DFT results

r²SCAN run on BaOsSi (P4/nmm) finished: width of the energy window where the principal components of Re ε differ in sign = 0.00 eV, chroma C* = 11, lightness index L* = 59, redness (a*) = 3, b* component in CIE L*a*b* color space = -11, lowest principal plasma energy = 1.52 eV